Computed values

Ca5V3O13 in P63/m, at 300 K by DFT-r2SCAN → cubic forces at classical thermal displacements percent of harmonic 16, four phonon percent of heat carrying phonons scattering 25, tunnelling percent of conductivity 51
monoclinic ZnCo4O8 in C2/m, T = 600 K by r²SCAN+U → cubic forces at classical thermal displacements percent of harmonic 19, four phonon percent of heat carrying phonons scattering 21, tunnelling percent of conductivity 16